Simulation summary

triclinic PbHg₂MgTe₃S (#1)
functional: PBEsol
atomic volume: 31.6 A^3/atom

Ir2ZnZr (I4/mmm)
functional: HISS
atomic volume: 15.4 A^3/atom

orthorhombic Ti₂TaAl₃ (#47)
functional: LDA
atomic volume: 15.6 A^3/atom

orthorhombic Ag₃SeF₂ (#71)
functional: r2SCAN+SOC
atomic volume: 16.8 A^3/atom